Calculated properties

Formula  Symmetry  Theory  Enthalpy of formation [eV/atom]
Cs$_{4}$RbAuO$_{2}$Se  P4/mmm, no. 123  DFT (PBEsol)  -1.06